amorphous Sb21As10Se69
functional: r2SCAN+rVV10
average coordination number: 2.330

Li3PbMnO6 in P1
functional: r2SCAN
ΔE to next VB (same spin): 0.16 eV

stannite-type Cu2ZnSnSe4, Sn(Zn) center
functional: HSE06
remark: further charges may be stable
(+2/+1) charge transition level above the VBM: 0.29 eV
(+2/+1) charge transition level below the CBM: 0.32 eV

Cu3POSe3 in #8
functional: r2SCAN
Cu a-axis RMS displacement at 298 K: 0.141 Å
u_rms(Cu) along b at 298 K: 0.155 Å
u_rms of Cu along c at 298 K: 0.136 Å
P a-axis RMS displacement at 298 K: 0.094 Å
u_rms(P) along b at 298 K: 0.088 Å
u_rms of P along c at 298 K: 0.085 Å

bilayer with ZrSe2 on top of BiITe
functional: r2SCAN+rVV10 with HSE06 band edges
conduction-band edge of the top layer above that of the bottom layer: -0.109 eV

YAu2Si in #63
functional: r2SCAN
principal EFG component Vzz at the Au site: -9.31 ×10²¹ V/m²
asymmetry parameter of the electric field gradient at Au: 0.94
Au quadrupolar coupling magnitude: 123 MHz
highest pure quadrupole resonance frequency of gold: 70.1 MHz

Zr2NiRuSb2 in #122
functional: r2SCAN + SOC
remark: The undoped crystal's own electrons and holes change the coefficient by 10 μV/K or more up to 10¹⁸ per cm³ at 600 K and up to 10¹⁹ at 900 K, and the second set's often at heavier doping and lower temperature too. Those values, of which some even have their sign reversed, hang on the gap, and on giving electrons and holes the same relaxation time. HSE06 gives these bands a gap of 0.83 eV
intrinsic S at T = 600 K (DOS scattering model): -3 μV/K

La2(CN2)3 in C2/m, at 300 K
functional: r2SCAN
percent of heat-carrying phonon scattering due to four-phonon processes: 8
percent of lattice heat conduction due to interband phonon tunneling: 4

C24H14F12N4O8Rh2 in #2
functional: r2SCAN+rVV10 shifted to the HSE06 gap
refractive index n (λ = 589 nm): 1.15

CaCoRu2B2 in #65
functional: r2SCAN
mean Bader charge on calcium atoms: 1.32 e
mean Bader charge on cobalt atoms: 0.18 e
mean Bader charge on ruthenium atoms: -0.36 e
mean Bader charge on boron atoms: -0.39 e

CaYIr4 in #216, 193Ir Mössbauer spectrum
functional: r2SCAN
quadrupolar splitting for Ir: -3.24 mm/s
principal EFG component Vzz at the Ir site: -21.0 ×10²¹ V/m²
asymmetry parameter of the electric field gradient at Ir: 0.00

Ag4TiTe4 in #121
functional: r2SCAN+rVV10 and r2SCAN
m* (hole polaron): 0.97 m₀

Zn3Fe2(SeO3)6 in #14
functional: r2SCAN + SOC
iron orbital moment m_orb for the [−0.32 0 1] spin direction: 0.016 μB
iron orbital moment m_orb for the [1 0 0.97] spin direction: 0.016 μB

HoPS in #62
functional: r2SCAN
electron polaron effective mass: 0.33 m₀

Ra2EuBiO6 in #12, 151Eu Mössbauer spectrum
functional: r2SCAN
Eu Mössbauer isomer shift with respect to EuF3: 2.5 mm/s

Ca8IrBi2 in #12, 193Ir Mössbauer spectrum
functional: r2SCAN
quadrupolar splitting for Ir: -0.68 mm/s
principal EFG component Vzz at the Ir site: -4.36 ×10²¹ V/m²
asymmetry parameter of the electric field gradient at Ir: 0.29